Simulation summary

formula & case & method & remark & result \\
\hline
ZnO (space group P63mc) doped with 2.6×10²¹ cm⁻³ Sr (6.25% of the Zn sublattice) & periodically doped with neutral impurities, r2SCAN cell parameters from before doping, excluding SOC & LAK on r2SCAN geometries & not checked against measurements & electron–dopant scattering potential (rms matrix element × cell volume) for states 0.60 Å⁻¹ apart and 1.05 eV from the band edge 61 eV Å³ \\
S-substituted InP (F-43m, 1.56% S occupancy on the P site, 3.1×10²⁰ cm⁻³) & periodic dopant array, charge state q = 0, cell fixed to the undoped r2SCAN+rVV10 lattice, no SOC & LAK on r2SCAN geometries & not checked against measurements & electron–dopant scattering potential (rms matrix element × cell volume) for states 0.93 Å⁻¹ apart and 0.88 eV from the band edge 150 eV Å³ \\
c-Si (Fd-3m) at a substitutional Sn doping level of 9.2×10²⁰ cm⁻³ (atomic fraction 1.85%) & periodically doped with neutral impurities, r2SCAN cell parameters from before doping, excluding SOC & HSE06 on r2SCAN geometries & not checked against measurements & electron–dopant scattering potential (rms matrix element × cell volume) for states 1.09 Å⁻¹ apart and 0.14 eV from the band edge 6 eV Å³ \\
Hf-substituted SnO$_{2}$ (P42/mnm, Sn-site dopant fraction x = 4.17%, N_Hf = 1.1×10²¹ cm⁻³) & periodically doped with neutral impurities, r2SCAN cell parameters from before doping, excluding SOC & DFT (r2SCAN) & not checked against measurements & electron–dopant scattering potential (rms matrix element × cell volume) for states 0.65 Å⁻¹ apart and 1.50 eV from the band edge 61 eV Å³ \\
silicon-doped R3m InGaZnO$_{4}$ with a dopant concentration of 1.4×10²¹ cm⁻³ (11.1% of the zinc sites) & crystal with separate Ga and Zn layers, neutral dopants in a periodic supercell, undoped r2SCAN lattice parameters, without SOC & TASK on r2SCAN geometries & not checked against measurements & electron–dopant scattering potential (rms matrix element × cell volume) for states 0.73 Å⁻¹ apart and 1.51 eV from the band edge 16 eV Å³ \\
Si$_{3}$Ge (P-4m2) with a substitutional Sb concentration of 7.5×10²⁰/cm³ (6.25% of Ge lattice sites) & atomically ordered alloy, neutral dopants on a regular lattice, r2SCAN cell of the dopant-free crystal, SOC off & TASK on r2SCAN geometries & not checked against measurements & electron–dopant scattering potential (rms matrix element × cell volume) for states 0.57 Å⁻¹ apart and 0.21 eV from the band edge 12 eV Å³ \\
tantalum-doped R3m InGaZnO$_{4}$ with a dopant concentration of 1.4×10²¹ cm⁻³ (11.1% of the gallium sites) & crystal with separate Ga and Zn layers, neutral dopants in a periodic supercell, undoped r2SCAN lattice parameters, without SOC & LAK on r2SCAN geometries & not checked against measurements & electron–dopant scattering potential (rms matrix element × cell volume) for states 0.73 Å⁻¹ apart and 1.51 eV from the band edge 53 eV Å³ \\
Si$_{3}$Ge (P-4m2) with a substitutional C concentration of 2.5×10²⁰/cm³ (0.694% of Si lattice sites) & ordered alloy, periodic array of neutral dopants, site beside 4 Si, at the undoped r2SCAN lattice, site symmetry -42m, no spin-orbit coupling & TASK on r2SCAN geometries & not checked against measurements; another form is close in energy, and other methods may prefer it & electron–dopant scattering potential (rms matrix element × cell volume) for states 0.38 Å⁻¹ apart and 0.18 eV from the band edge 40 eV Å³ \\
Bi-substituted InP (F-43m, 3.12% Bi occupancy on the P site, 6.1×10²⁰ cm⁻³) & periodic dopant array, charge state q = 0, cell fixed to the undoped r2SCAN+rVV10 lattice, no SOC & HSE06 on r2SCAN geometries & not checked against measurements & electron–dopant scattering potential (rms matrix element × cell volume) for states 0.93 Å⁻¹ apart and 0.90 eV from the band edge 60 eV Å³ \\
β-Ga$_{2}$O$_{3}$ (space group C2/m) doped with 6.3×10²⁰ cm⁻³ Mo substituting for 1.67% of the Ga & uncharged dopants in a regular array, each next to 6 oxygen atoms, r2SCAN lattice as before doping, SOC ignored & DFT (r2SCAN) & not checked against measurements & electron–dopant scattering potential (rms matrix element × cell volume) for states 0.56 Å⁻¹ apart and 0.92 eV from the band edge 31 eV Å³ \\
ZnO (space group P63mc) doped with 1.2×10²¹ cm⁻³ Al (2.78% of the Zn sublattice) & periodically doped with neutral impurities, r2SCAN cell parameters from before doping, excluding SOC & DFT (r2SCAN) & not checked against measurements & electron–dopant scattering potential (rms matrix element × cell volume) for states 0.60 Å⁻¹ apart and 1.05 eV from the band edge 13 eV Å³ \\
InGaZnO4 (R3m) with S on 6.25% of the O sites (3.1×10²¹ cm⁻³) & crystal with Ga and Zn in separate layers, periodic array of neutral dopants, site beside 1 Ga and 3 Zn, at the undoped r2SCAN lattice, site symmetry 3m, no spin-orbit coupling & HSE06 on r2SCAN geometries & not checked against measurements; another form is close in energy, and other methods may prefer it & electron–dopant scattering potential (rms matrix element × cell volume) for states 1.12 Å⁻¹ apart and 2.69 eV from the band edge 32 eV Å³ \\
P-substituted SiGe (F-43m, 3.12% P occupancy on the Si site, 7.3×10²⁰ cm⁻³) & atomically ordered alloy, neutral dopants on a regular lattice, r2SCAN cell of the dopant-free crystal, SOC off & DFT (r2SCAN) & not checked against measurements & electron–dopant scattering potential (rms matrix element × cell volume) for states 0.57 Å⁻¹ apart and 0.04 eV from the band edge 8 eV Å³ \\
β-Ga$_{2}$O$_{3}$ (space group C2/m) doped with 9.5×10²⁰ cm⁻³ F substituting for 1.67% of the O & charge-neutral periodic doping, site bonded to 3 gallium atoms (1 tetrahedral), cell fixed to the undoped r2SCAN lattice, dopant site symmetry m, no spin-orbit interaction & DFT (r2SCAN) & not checked against measurements; another form is close in energy, and other methods may prefer it & electron–dopant scattering potential (rms matrix element × cell volume) for states 0.67 Å⁻¹ apart and 1.19 eV from the band edge 52 eV Å³ \\
P-substituted SiGe (F-43m, 3.12% P occupancy on the Ge site, 7.3×10²⁰ cm⁻³) & atomically ordered alloy, neutral dopants on a regular lattice, r2SCAN cell of the dopant-free crystal, SOC off & LAK on r2SCAN geometries & not checked against measurements & electron–dopant scattering potential (rms matrix element × cell volume) for states 0.57 Å⁻¹ apart and 0.04 eV from the band edge 4 eV Å³ \\
SiGe (F-43m) with Sb on 1.56% of the Si sites (3.7×10²⁰ cm⁻³) & ordered alloy, periodic array of neutral dopants, at the undoped r2SCAN lattice, no spin-orbit coupling & TASK on r2SCAN geometries & not checked against measurements & electron–dopant scattering potential (rms matrix element × cell volume) for states 0.57 Å⁻¹ apart and 0.04 eV from the band edge 12 eV Å³ \\
P-substituted SnO$_{2}$ (P42/mnm, Sn-site dopant fraction x = 4.17%, N_P = 1.1×10²¹ cm⁻³) & periodically doped with neutral impurities, r2SCAN cell parameters from before doping, excluding SOC & LAK on r2SCAN geometries & not checked against measurements & electron–dopant scattering potential (rms matrix element × cell volume) for states 0.65 Å⁻¹ apart and 1.50 eV from the band edge 6 eV Å³ \\
3C-SiC (F-43m) with P on 1.56% of the C sites (7.6×10²⁰ cm⁻³) & periodic array of neutral dopants, at the undoped r2SCAN lattice, no spin-orbit coupling & TASK on r2SCAN geometries & not checked against measurements & electron–dopant scattering potential (rms matrix element × cell volume) for states 1.44 Å⁻¹ apart and 0.00 eV from the band edge 84 eV Å³ \\
3C-SiC (space group F-43m) doped with 1.8×10²¹ cm⁻³ P occupying 3.7% of the Si sites & periodically doped with neutral impurities, r2SCAN cell parameters from before doping, excluding SOC & HSE06 on r2SCAN geometries & not checked against measurements & electron–dopant scattering potential (rms matrix element × cell volume) for states 0.96 Å⁻¹ apart and 0.89 eV from the band edge 22 eV Å³ \\
S-substituted InAs (F-43m, 3.7% S occupancy on the As site, 6.6×10²⁰ cm⁻³) & periodic dopant array, charge state q = 0, cell fixed to the undoped r2SCAN+rVV10 lattice, no SOC & LAK on r2SCAN geometries & not checked against measurements & electron–dopant scattering potential (rms matrix element × cell volume) for states 0.60 Å⁻¹ apart and 1.21 eV from the band edge 150 eV Å³ \\
C-substituted SiGe (F-43m, 0.926% C occupancy on the Ge site, 2.2×10²⁰ cm⁻³) & atomically ordered alloy, neutral dopants on a regular lattice, r2SCAN cell of the dopant-free crystal, SOC off & LAK on r2SCAN geometries & not checked against measurements & electron–dopant scattering potential (rms matrix element × cell volume) for states 0.38 Å⁻¹ apart and 0.00 eV from the band edge 73 eV Å³ \\
SnO2 (P42/mnm) with Nb on 3.12% of the Sn sites (8.6×10²⁰ cm⁻³) & periodic array of neutral dopants, at the undoped r2SCAN lattice, no spin-orbit coupling & DFT (r2SCAN) & not checked against measurements; its carriers are neither clearly free nor bound & electron–dopant scattering potential (rms matrix element × cell volume) for states 0.66 Å⁻¹ apart and 1.28 eV from the band edge 68 eV Å³ \\
InGaZnO4 (R3m) with Al on 11.1% of the In sites (1.4×10²¹ cm⁻³) & crystal with Ga and Zn in separate layers, periodic array of neutral dopants, at the undoped r2SCAN lattice, no spin-orbit coupling & TASK on r2SCAN geometries & not checked against measurements & electron–dopant scattering potential (rms matrix element × cell volume) for states 0.73 Å⁻¹ apart and 1.51 eV from the band edge 56 eV Å³ \\
hafnium-doped R3m InGaZnO$_{4}$ with a dopant concentration of 3.1×10²¹ cm⁻³ (25% of the zinc sites) & crystal with separate Ga and Zn layers, neutral dopants in a periodic supercell, undoped r2SCAN lattice parameters, without SOC & TASK on r2SCAN geometries & not checked against measurements & electron–dopant scattering potential (rms matrix element × cell volume) for states 1.12 Å⁻¹ apart and 2.69 eV from the band edge 26 eV Å³ \\
hydrogen-doped R3m InGaZnO$_{4}$ with a dopant concentration of 1.4×10²¹ cm⁻³ (2.78% of the oxygen sites) & crystal with Ga and Zn in separate layers, periodic array of neutral dopants, site beside 1 Ga and 3 Zn, at the undoped r2SCAN lattice, site symmetry m, no spin-orbit coupling & LAK on r2SCAN geometries & not checked against measurements & electron–dopant scattering potential (rms matrix element × cell volume) for states 0.73 Å⁻¹ apart and 1.51 eV from the band edge 110 eV Å³ \\
P42/mnm phase of SnO$_{2}$ in which silicon substitutes for 3.12% of the tin atoms (8.6×10²⁰ dopants per cm³) & periodically doped with neutral impurities, r2SCAN cell parameters from before doping, excluding SOC & DFT (r2SCAN) & not checked against measurements & electron–dopant scattering potential (rms matrix element × cell volume) for states 0.66 Å⁻¹ apart and 1.28 eV from the band edge 23 eV Å³ \\
4H-SiC (P63mc) with N on 2.08% of the Si sites (1.0×10²¹ cm⁻³) & periodic array of neutral dopants, site beside 4 C (hexagonal), at the undoped r2SCAN lattice, site symmetry 3m, no spin-orbit coupling & LAK on r2SCAN geometries & not checked against measurements; another form is close in energy, and other methods may prefer it & electron–dopant scattering potential (rms matrix element × cell volume) for states 1.18 Å⁻¹ apart and 0.00 eV from the band edge 38 eV Å³ \\
ZnO (space group P63mc) doped with 2.6×10²¹ cm⁻³ In (6.25% of the Zn sublattice) & periodically doped with neutral impurities, r2SCAN cell parameters from before doping, excluding SOC & LAK on r2SCAN geometries & not checked against measurements & electron–dopant scattering potential (rms matrix element × cell volume) for states 0.60 Å⁻¹ apart and 1.05 eV from the band edge 89 eV Å³ \\
Bi-substituted SiGe (F-43m, 3.7% Bi occupancy on the Ge site, 8.7×10²⁰ cm⁻³) & atomically ordered alloy, neutral dopants on a regular lattice, r2SCAN cell of the dopant-free crystal, SOC off & HSE06 on r2SCAN geometries & not checked against measurements & electron–dopant scattering potential (rms matrix element × cell volume) for states 1.07 Å⁻¹ apart and 0.12 eV from the band edge 53 eV Å³ \\
InGaZnO4 (R3m) with Hf on 11.1% of the Ga sites (1.4×10²¹ cm⁻³) & crystal with Ga and Zn in separate layers, periodic array of neutral dopants, at the undoped r2SCAN lattice, no spin-orbit coupling & DFT (r2SCAN) & not checked against measurements & electron–dopant scattering potential (rms matrix element × cell volume) for states 0.73 Å⁻¹ apart and 1.51 eV from the band edge 43 eV Å³ \\
β-Ga2O3 (C2/m) with H on 5.56% of the O sites (3.2×10²¹ cm⁻³) & periodic array of neutral dopants, site beside 3 Ga (1 of them tetrahedral), at the undoped r2SCAN lattice, site symmetry m, no spin-orbit coupling & TASK on r2SCAN geometries & not checked against measurements; another form is close in energy, and other methods may prefer it; its carriers are neither clearly free nor bound & electron–dopant scattering potential (rms matrix element × cell volume) for states 0.87 Å⁻¹ apart and 1.74 eV from the band edge 150 eV Å³ \\
C-doped Si (Fd-3m, 3.12 at.% substitutional C, 1.5×10²¹ cm⁻³) & periodically doped with neutral impurities, r2SCAN cell parameters from before doping, excluding SOC & LAK on r2SCAN geometries & not checked against measurements & electron–dopant scattering potential (rms matrix element × cell volume) for states 1.15 Å⁻¹ apart and 0.13 eV from the band edge 21 eV Å³ \\